- hexagonal ruthenium in P63/mmc, C interstitial at a prismatic ⟨a⟩ edge dislocation, 1/3⟨11-20⟩(1-100) slip system, line direction ξ = [0001], 1 defect per 8.5 Å of line length: r²SCAN on PBEsol geometries (remark: this method missed its lab check in other metals) binding energy to the dislocation (positive = attractive) 1.58 eV
- clean α-Al2O3(0001) slab, N atom (bonded to 3 Si, and to Al of the surface) of intact adsorbed trisilylamine, surface coverage 0.73 nm⁻²: r²SCAN ΔSCF on r²SCAN+rVV10 geometries (remark: its lab check passed, but had no case like this; at best metastable, as a reacted form is lower) nitrogen 1s ionisation energy referred to the adsorbate-free surface's vacuum level after calibration against a single measured line 403.13 eV
- amorphous HfO2 with 6.7 F per nm², reaction BuSH → SBu* + H* (by S-H scission; BuSH = butanethiol), 1.19 nm² cell, gas at 10 Pa: transition-state theory on optB88-vdW//r²SCAN+rVV10 (remark: r2SCAN+rVV10 missed its lab check on sticking probabilities; includes a rearrangement of the surface; one patch of a glass that a learned potential made; the slab has a lower form; with estimated vibrations) lg(k/s⁻¹) for the reaction starting from the adsorbed state, 250 °C 3.9
- low-density amorphous InGaZnO4 (5.53 g/cm³), In atom (with a share of the trapped electrons; neighbours O at 2.13, 2.19, 2.20 and 2.31 Å; nearest metal Zn at 2.52 Å; 3.7 Å from the defect) at an O vacancy holding one H (charge -1; as H on metal; the missing O was bonded to 1 In, 2 Ga and 1 Zn; nearest metals Ga at 1.8 Å, In at 2.5 Å, Ga at 2.5 Å, Zn at 2.7 Å and Zn at 2.9 Å): HSE06 on r²SCAN geometries (remark: such values missed their lab check, which had only other elements; a learned potential made the glass; it may ionize in a larger cell; metals trap two of the electrons, and in HSE06 such forms are almost never as stable as charge +1; includes a lasting rearrangement of the glass) quadrupole coupling constant C_Q of ¹¹⁵In -328 MHz, EFG tensor asymmetry 0.18
- α-cristobalite SiO2(101) with 4.9 single silanols per nm², etch step (*NH)(*O)2SiF + CH3F(g) → (*O)2SiF2···*NH(CH3) (CH3F adding across the Si-N back bond; NH in place of one of the site's O neighbours), 1.63 nm² cell: ωB97M-V//r²SCAN+rVV10 with a CCSD(T) cluster correction (remark: not checked against measurements) binding energy of the reactant on the surface before reaction (negative if bound) -0.32 eV, reaction energy ΔEr from the isolated reactants to the product -0.52 eV
- tetragonal molybdenum disilicide in I4/mmm, freestanding (001) thin film (t = 0.78 nm), 6 atomic layers, Si termination top and bottom, bulk-truncated d12(Si–Mo) = 1.29 Å, ordered F adatoms (9.7 nm⁻²) on the top face only, 300 K, I ∥ [110]: PBEsol on rescaled r²SCAN geometries (remark: not checked against measurements; for the clean film: very sensitive to the Fermi level) ballistic conductance normalised by that of the bare film for the same transport direction 1.38
- Zr at the Σ9 (114)[1-10] symmetric tilt grain boundary in bcc Mo, most stable site, one solute atom per 0.84 nm²: DFT (r2SCAN) shortest Zr–Mo interatomic distance involving the solute 2.80 Å, Bader charge of the Zr solute 1.45 e, Hirshfeld magnetic moment of the Zr solute 0.00 μ_B, Voronoi volume VV of solute Zr 20.2 Å³
- beta-Si3N4 in P63/m, interstitial Ti, charge 0, spin 1, about Ci symmetry, nucleus: N with 3 Si at 1.73 Å, 3.31 Å from the atom with the most spin, mean of 2 alike: hybrid DFT (HSE06) (remark: this charge is never the stable one) ¹⁴N principal hyperfine coupling constant (smallest in magnitude) 2.68 MHz, nitrogen-14 hyperfine interaction tensor eigenvalue with the middle absolute value 2.70 MHz, principal ¹⁴N hyperfine coupling constant of largest magnitude 3.87 MHz, core polarisation term of the ¹⁴N isotropic HFCC -0.20 MHz